Calculated properties

(Mg + Ta)-doped rutile TiO2 (12-f.u. cell, Ti sites substituted with 2 Mg and 4 Ta), lowest arrangement found, stress-free, space group Cmmm, the ideal rutile cell's axes a ≤ b
functional: PBEsol on r2SCAN+rVV10 geometries
remark: not checked against measurements
average Born effective charge of Ta along the a axis: 7.86 e
bb component of the Born effective charge tensor averaged over Ta sites: 7.86 e
mean tantalum Born dynamical charge along c: 7.01 e
average Born effective charge of O along the a axis: -2.91 e
bb component of the Born effective charge tensor averaged over O sites: -2.91 e
mean oxygen Born dynamical charge along c: -3.22 e

polar-face SiO2/4H-SiC interface model 3, C atom (bonded to 1 O at 1.48 Å and 3 Si at 1.89 to 1.91 Å; 0.8 Å into the 4H-SiC from the interface at the C face (000-1) of 4H-SiC) in a stack
functional: DFT-HSE06
remark: one small model of the interface
ground-state C partial charge from intrinsic atomic orbitals: -0.56 e

cubic BAs (F-43m), zirconium substitutional on boron (Zr_{B})
functional: DD-RSH-CAM
remark: this method missed its lab check on levels
free-to-bound emission linewidth at 300 K (hole capture in charge state 0): 0.27 eV

gas-phase dissociative electron attachment e⁻ + PdCp(NH2) → PdCp + NH2⁻
functional: PBE0-D3(BJ)//ωB97X-D3(BJ)
remark: not checked against measurements; a structure keeps a stray imaginary mode
thermochemical threshold at 0 K: 1.70 eV

aluminum (100) surface, bare before adsorption, with 0.8 × 10¹⁴ H atoms/cm² adsorbed, removal of one surface atom as Al(g), A = 1.27 nm² per surface cell
functional: rev-vdW-DF2//r2SCAN+rVV10
remark: not checked against measurements; an upper bound
energy required for removal at the least strongly held site found, any ligands being taken from the surface: 3.73 eV

first transition state in the aqueous cleavage of the Si-O bond of Si(CH3)(OH)2-OSi(OH)3 (a cluster model of a low-k organosilicate) by H3PO4, 3 further explicit waters, etchant at 1 mol/L, associative path; at this point: Si-O forms
functional: ωB97M-V/SMD//B3LYP-D4
Si(central)–O(leaving) Wiberg index: 0.66
IAO charge on the central Si atom: 1.79 e
intrinsic atomic orbital (IAO) charge of the departing oxygen: -1.01 e
WBI(Si–O, forming): 0.24

Sr2PbGe2 (Cmmm), r2SCAN structure, axes a < c < b
functional: HSE06 + Boltzmann transport with a constant mean free path
remark: not checked against measurements
orbital magnetoresistance with the field perpendicular to the current (three-axis average, field × mean free path = 100 T nm): 1.8 %
orbital magnetoresistance with the field perpendicular to the current (three-axis average, field × mean free path = 1000 T nm): 44 %
orbital contribution to the longitudinal magnetoresistance at Bλ = 100 T nm, averaged over x, y and z: 0.39 %
orbital contribution to the longitudinal magnetoresistance at Bλ = 1000 T nm, averaged over x, y and z: 7.0 %

gas-phase reaction MoO2Cl2(OMe2) → MoO2Cl2 + Me2O
functional: a collision-limit estimate on ωB97M(2)//PBE0-D3(BJ)
remark: not checked against measurements
common logarithm of an upper bound on the high-pressure-limit rate constant in s⁻¹ at 200 °C: 12.4